Calculated properties

aqueous oxidation of the Si-Si bond of Si(BH3⁻)(SiH3)(OH)-SiH3 (a cluster model of silicon with boron) by H2O2, 3 additional explicit water molecules, 1 M etchant, single-step oxidation | r2SCAN-D4/SMD//B3LYP-D4 (remark: this method missed its lab check; the change with temperature is unreliable) | log₁₀(k_TST/s⁻¹) per bond (80 °C, [etchant] = 1 M): 0.9
the aqueous cleavage of the Si-O bond of Si(OSiH3)2(CH3)-OSiH3 (a cluster model of a low-k organosilicate) by NH2OH (by its O), 3 further explicit waters, etchant at 1 mol/L, associative path | PBE0-D3(BJ)/SMD//B3LYP-D4 (remark: this method missed its lab check; the change with temperature is unreliable) | log₁₀(k_TST/s⁻¹) per bond (80 °C, [etchant] = 1 M): -2.7
H3PO4-mediated Si–O bond hydrolysis in Si(OH)3–OSiH3 (SiO2 cluster model) in water, 1 M etchant, 3 more waters treated explicitly, associative channel | PBE0-D3(BJ)/SMD//B3LYP-D4 (remark: this method missed its lab check; the change with temperature is unreliable) | log₁₀(k_TST/s⁻¹) per bond (80 °C, [etchant] = 1 M): -0.8 | log₁₀(k_TST/s⁻¹) per bond (160 °C, [etchant] = 1 M): -0.4
the aqueous cleavage of the Si-N bond of Si(OPO(OH)2)(OH)2-NHSiH3 (a cluster model of nitride in phosphoric acid) by F⁻, 3 further explicit waters, etchant at 1 mol/L, associative path | ωB97M-V/C-PCM//B3LYP-D4 (remark: this method missed its lab check; the change with temperature is unreliable; ωB97M-V's Si-N barriers are far below those from measured etch rates) | log₁₀(k_TST/s⁻¹) per bond (80 °C, [etchant] = 1 M): 5.1
the aqueous cleavage of the Si-O bond of SiH(SiH3)2-OH (a cluster model of silicon) by H3PO4, 3 further explicit waters, etchant at 1 mol/L, direct path with no adduct | ωB97M-V/C-PCM//B3LYP-D4 (remark: this method missed its lab check; the change with temperature is unreliable) | log₁₀(k_TST/s⁻¹) per bond (80 °C, [etchant] = 1 M): 2.1 | log₁₀(k_TST/s⁻¹) per bond (160 °C, [etchant] = 1 M): 2.2
aqueous cleavage of the In-O bond of In(OH)2(H2O)-OSn(OH)3 (a cluster model of an oxide of In, Ga, Zn or Sn, such as IGZO or ITO) by HF, 3 additional explicit water molecules, 1 M etchant, pathway in which the metal first binds the incoming group | LC-ωPBE-D3(BJ)/SMD//B3LYP-D4 (remark: this method missed its lab check; the change with temperature is unreliable; the metal has fewer neighbors than in many solids, so may react far more easily than its film; the metal may hold too few waters; ωB97M-V's barriers on metals are below measured ones; forms with a further bridge, which can be much lower, were left out) | log₁₀(k_TST/s⁻¹) per bond (80 °C, [etchant] = 1 M): 5.2
Ga-N bond breaking by HBr(aq) in GaN modeled as a Ga(OH)2(H2O)-NHGa(OH)2(H2O) cluster, with 3 extra waters treated explicitly, 1 mol L⁻¹ preassembled etchant, metal first coordinates the incoming group | r2SCAN-D4/SMD//B3LYP-D4 (remark: this method missed its lab check; the change with temperature is unreliable; the metal has fewer neighbors than in many solids, so may react far more easily than its film; the metal may hold too few waters; ωB97M-V's barriers on metals are below measured ones; forms with a further bridge, which can be much lower, were left out) | per-bond log10 TST rate (rate in s⁻¹) for 1 M preassociated etchant at T = 80 °C: 4.3
aqueous F⁻ attack on cluster-modeled low-k organosilicate (SiF3-CH3) with Si-C bond rupture, 1 M etchant, 3 more waters treated explicitly, associative channel | DLPNO-CCSD(T)/CBS//B3LYP-D4 plus ωB97M-V/SMD solvation (remark: this method missed its lab check; the change with temperature is unreliable) | log₁₀(k_TST/s⁻¹) per bond (80 °C, [etchant] = 1 M): -8.7
the aqueous cleavage of the Si-O bond of SiF2-O in the ring SiF2O(SiH2O) (a cluster model of strained SiO2) by OH⁻, 3 further explicit waters, etchant at 1 mol/L, associative path | r2SCAN-D4/SMD//B3LYP-D4 (remark: this method missed its lab check; the change with temperature is unreliable; rough, as its top isn't a saddle) | log₁₀(k_TST/s⁻¹) per bond (80 °C, [etchant] = 1 M): 6.6
aqueous Ge–Ge bond scission in the Ge model cluster GeH2F–GeH3 by HF, 1 M etchant, 3 more waters treated explicitly, associative channel | r2SCAN-D4/SMD//B3LYP-D4 (remark: this method missed its lab check; the change with temperature is unreliable; ωB97M-V's barriers for Ge and SiGe are far above those from measured etch rates) | log₁₀(k_TST/s⁻¹) per bond (80 °C, [etchant] = 1 M): -7.5
aqueous Si-Si cleavage reaction between HF and the SiH2(OH)-SiH(SiH3)2 cluster model of silicon, 1 M etchant, 3 more waters treated explicitly, associative channel | r2SCAN-D4/SMD//B3LYP-D4 (remark: this method missed its lab check; the change with temperature is unreliable) | log₁₀(k_TST/s⁻¹) per bond (80 °C, [etchant] = 1 M): 1.4
Si–N bond cleavage by aqueous H2PO4⁻ in the silicon nitride cluster model Si(NH2)2(OH)-NHSiH3, 1 M etchant, 3 more waters treated explicitly, associative channel | r2SCAN-D4/SMD//B3LYP-D4 (remark: this method missed its lab check; the change with temperature is unreliable; ωB97M-V's Si-N barriers are far below those from measured etch rates) | log₁₀(k_TST/s⁻¹) per bond (80 °C, [etchant] = 1 M): 6.9 | log₁₀(k_TST/s⁻¹) per bond (160 °C, [etchant] = 1 M): 6.2
the aqueous oxidation of the Si-Ge bond of SiH2(OH)-GeH3 (a cluster model of SiGe) by peracetic acid, 3 further explicit waters, etchant at 1 mol/L, multistep oxidation | LC-ωPBE-D3(BJ)/SMD//B3LYP-D4 (remark: this method missed its lab check; the change with temperature is unreliable; ωB97M-V's barriers for Ge and SiGe are far above those from measured etch rates) | log₁₀(k_TST/s⁻¹) per bond (80 °C, [etchant] = 1 M): -3.6
aqueous cleavage of the Si-N bond of Si(OH)2-NH in the ring Si(OH)2NH(SiH2NH)3 (a cluster model of silicon nitride) by HF with H3O⁺, 1 M pre-complexed etchant, +3 explicit H2O, associative route | r2SCAN-D4/SMD//B3LYP-D4 (remark: this method missed its lab check; the change with temperature is unreliable; ωB97M-V's Si-N barriers are far below those from measured etch rates) | per-bond log10 TST rate (rate in s⁻¹) for 1 M preassociated etchant at T = 80 °C: 7.3
aqueous cleavage of the Si-O bond of SiF-O at a corner of the cage Si4O6, whose other corners bear H (a cluster model of SiO2) by H3PO4, 1 M etchant, 3 more waters treated explicitly, associative channel | PBE0-D3(BJ)/SMD//B3LYP-D4 (remark: this method missed its lab check; the change with temperature is unreliable) | log₁₀(k_TST/s⁻¹) per bond (80 °C, [etchant] = 1 M): 5.6 | log₁₀(k_TST/s⁻¹) per bond (160 °C, [etchant] = 1 M): 5.0
aqueous F⁻ attack on cluster-modeled low-k organosilicate (Si(OSiH3)2(CH3)-OSiH3) with Si-O bond rupture, 1 M etchant, 3 more waters treated explicitly, associative channel | LC-ωPBE-D3(BJ)/SMD//B3LYP-D4 (remark: this method missed its lab check; the change with temperature is unreliable) | log₁₀(k_TST/s⁻¹) per bond (80 °C, [etchant] = 1 M): -2.4
the aqueous oxidation of the Ge-Si bond of GeH(GeH3)2-SiH3 (a cluster model of SiGe) by peracetic acid, 3 further explicit waters, etchant at 1 mol/L, one-step oxidation | ωB97M-V/C-PCM//B3LYP-D4 (remark: this method missed its lab check; the change with temperature is unreliable; ωB97M-V's barriers for Ge and SiGe are far above those from measured etch rates) | log₁₀(k_TST/s⁻¹) per bond (80 °C, [etchant] = 1 M): -6.9
Ga-O bond breaking by HF(aq) in Ga2O3 modeled as a Ga(OH)F(H2O)-OGa(OH)2(H2O) cluster, 3 additional explicit water molecules, 1 M etchant, pathway in which the metal first binds the incoming group | r2SCAN-D4/SMD//B3LYP-D4 (remark: this method missed its lab check; the change with temperature is unreliable; the metal has fewer neighbors than in many solids, so may react far more easily than its film; the metal may hold too few waters; ωB97M-V's barriers on metals are below measured ones; forms with a further bridge, which can be much lower, were left out) | log₁₀(k_TST/s⁻¹) per bond (80 °C, [etchant] = 1 M): 7.5
aqueous silicon–hydrogen bond oxidation in the SiH(GeH3)F–H cluster model of SiGe with HO2⁻ as the oxidizing agent, 1 M etchant, +3 explicit H2O, multi-step oxidation | ωB97M-V/C-PCM//B3LYP-D4 (remark: this method missed its lab check; the change with temperature is unreliable; probably too high, as this functional overestimates saddles with a long O-O bond) | log₁₀(k_TST/s⁻¹) per bond (80 °C, [etchant] = 1 M): 1.2
H3PO4-mediated Ge–Si bond hydrolysis in GeH2(SiH3)–SiH3 (SiGe cluster model) in water, direct mechanism with no adduct intermediate, 3 additional explicit waters, etchant concentration 1 mol/L | ωB97M-V/C-PCM//B3LYP-D4 (remark: this method missed its lab check; the change with temperature is unreliable; ωB97M-V's barriers for Ge and SiGe are far above those from measured etch rates) | log₁₀(k_TST/s⁻¹) per bond (80 °C, [etchant] = 1 M): -20.6 | log₁₀(k_TST/s⁻¹) per bond (160 °C, [etchant] = 1 M): -16.1
neutral aqueous hydrolysis of Ge(OH)3-F at the Ge–F bond, associative pathway in pure water, 3 extra explicit H2O | LC-ωPBE-D3(BJ)/SMD//B3LYP-D4 (remark: this method missed its lab check; the change with temperature is unreliable) | log10(k_Eyring/s⁻¹) per bond at 80 °C in pure water: 5.3 | log10(k_Eyring/s⁻¹) per bond at 160 °C in pure water: 5.1
the aqueous cleavage of the Si-N bond of Si(OH)3-NH2 (a cluster model of silicon nitride) by F⁻, 3 further explicit waters, etchant at 1 mol/L, associative path | DLPNO-CCSD(T)/CBS//B3LYP-D4 plus ωB97M-V/SMD solvation (remark: this method missed its lab check; the change with temperature is unreliable; ωB97M-V's Si-N barriers are far below those from measured etch rates) | log₁₀(k_TST/s⁻¹) per bond (80 °C, [etchant] = 1 M): 4.0
cleavage of the Si–C bond in SiF3-CH2SiH3 (model cluster for SiC or SiCO) by aqueous F⁻, 1 M etchant, 3 more waters treated explicitly, associative channel | ωB97M-V/C-PCM//B3LYP-D4 (remark: this method missed its lab check; the change with temperature is unreliable) | log₁₀(k_TST/s⁻¹) per bond (80 °C, [etchant] = 1 M): -5.1
Si nitride Si-N scission by HF (Si(OH)3-NHSi(OH)3 cluster, aqueous phase), 1 M etchant, 3 more waters treated explicitly, associative channel | LC-ωPBE-D3(BJ)/SMD//B3LYP-D4 (remark: this method missed its lab check; the change with temperature is unreliable; ωB97M-V's Si-N barriers are far below those from measured etch rates) | log₁₀(k_TST/s⁻¹) per bond (80 °C, [etchant] = 1 M): 4.5